Calculated properties

r²SCAN+rVV10 run on otherwise adsorbate-free InP(110) surface, reaction In(CH3)2* → InCH3* + CH3(g) (desorption of a radical) at a surface P atom, cell cross-section 1.47 nm² parallel to the surface (remark: not checked against measurements; includes a rearrangement of the surface) finished: E_desorption = 2.20 eV
RPBE//r²SCAN+rVV10 run on 3C-SiC(001)-2×1 with H on all other surface sites, reaction CH3* → CH3(g) (desorption of a radical) at a surface Si atom, neighbouring Si site occupied by H, cell area 1.52 nm² (remark: not checked against measurements) finished: E_desorption = 3.00 eV
r²SCAN+rVV10 run on diamond (111) (H-terminated apart from the reacting site), reaction SiH3* → SiH3(g) (desorption of a radical) at a surface C atom, neighbouring C site occupied by H, cell area 0.88 nm² (remark: not checked against measurements) finished: E_desorption = 3.01 eV
r²SCAN+rVV10 run on otherwise H-covered InN(0001)-2×2 with N adatoms, reaction C2H5* → C2H5(g) (desorption of a radical) at a surface N adatom, a neighbouring In bears H, 1.30 nm² cell (remark: not checked against measurements) finished: E_desorption = 3.70 eV